First-principles data

compound & symmetry & case & method & remark & static dielectric constant κ & expt. \\
\hline
ZnHOF & R3m & started as R3m & r2SCAN+D3(BJ)-ATM & - & 7 & - \\
zinc zirconium titanium nitride (Zn$_{3}$ZrTi$_{2}$N$_{6}$) & No. 157 & - & DFT (PBEsol) & - & 101 & - \\
magnesium cadmium mercury telluride (MgCdHgTe$_{3}$) & No. 44 & - & DFT (PBEsol) & doubtful & 13 & - \\
MgLa$_{2}$SiO$_{6}$ & No. 148 & - & r2SCAN meta-GGA & - & 25 & - \\
cubic BaZrO3 & Pm-3m & - & r2SCAN meta-GGA & - & 54 & static permittivity = 43 (ceramic, at 1 MHz) \\
SnGe$_{3}$Se$_{8}$ & No. 81 & - & DFT (PBEsol) & - & 13 & - \\
gallium nitride (GaN) & No. 160 & at 2.5 GPa & r2SCAN meta-GGA & - & 10 & GaN (P63mc) at ambient pressure: static permittivity = 8.9 (300 K) \\
silver scandium sulfide (AgScS$_{2}$) & No. 156 & - & DFT-LDA & - & 18 & - \\
cesium potassium sodium fluoride (Cs$_{2}$KNa$_{3}$F$_{6}$) & No. 5 & - & r2SCAN meta-GGA & - & 7 & - \\
β-Al2TiO5 & Cmcm & -2.4% uniaxial strain along [010] & DFT (PBEsol) & - & 14 & - \\
Sn$_{2}$HfSiO$_{8}$ & No. 12 & - & DFT (PBEsol) & - & 25 & - \\
ZnCN$_{2}$ & No. 122 & -1.5% uniaxial strain along [110] & DFT (PBEsol) & - & 7 & - \\
ZrO2 & C2/m & - & DFT (PBEsol) & - & 15 & ZrO2 (phase not stated): static permittivity = 25 (approximate value) \\
Sr$_{5}$AsP$_{7}$ & No. 8 & - & DFT (PBEsol) & doubtful & 19 & - \\
Li2ZnGeS4 & No. 121 & - & r2SCAN meta-GGA & - & 7 & - \\
RbSrCaO$_{6}$I & No. 146 & at 2.5 GPa & r2SCAN meta-GGA & - & 9 & - \\